DFT results

At the LC-ωPBE-D3(BJ)/SMD//B3LYP-D4 level, the aqueous cleavage of the In-O bond of In(OH)2(H2O)-OSn(OH)3 (a cluster model of an oxide of In, Ga, Zn or Sn, such as IGZO or ITO) by HF2⁻ (3 further explicit waters, etchant at 1 mol/L, a path on which the metal first binds the new group) (remark: this method missed its lab check; includes the metal's uptake of water; the metal may hold too few waters; forms with a further bridge, which can be much lower, were left out) shows a G_rel of the product complex (25 °C, reference: infinitely separated reactants) of -110.7 kJ/mol.

According to ωB97M-V/SMD//B3LYP-D4, OH⁻ attack on a Ge(SiH₃)(OH)F-SiH₃ cluster representing SiGe with Ge–Si bond rupture in aqueous medium (3 further explicit waters, etchant at 1 mol/L, associative path) (remark: this method missed its lab check) has a G_rel of the product complex (25 °C, reference: infinitely separated reactants) of -53.7 kJ/mol.